{"formula": "MgCu₆O₈", "sg": "Fm3̄m", "xc": "r²SCAN", "1D u_rms(Cu) at 298 K [Å]": 0.075, "1D u_rms(Mg) at 298 K [Å]": 0.083, "1D u_rms(O) at 298 K [Å]": 0.083}
{"formula": "HgHf₂", "sg": "I4/mmm", "xc": "r²SCAN", "1D u_rms(Hf) at 298 K [Å]": 0.079, "1D u_rms(Hg) at 298 K [Å]": 0.106}
{"formula": "Cu₃SbSe₄", "sg": "P4̄3m", "xc": "r²SCAN", "1D u_rms(Cu) at 298 K [Å]": 0.131, "1D u_rms(Sb) at 298 K [Å]": 0.103, "1D u_rms(Se) at 298 K [Å]": 0.109}
{"formula": "CuYSb₂", "sg": "P4/nmm", "xc": "r²SCAN", "1D u_rms(Y) at 298 K [Å]": 0.093, "1D u_rms(Cu) at 298 K [Å]": 0.142, "1D u_rms(Sb) at 298 K [Å]": 0.096}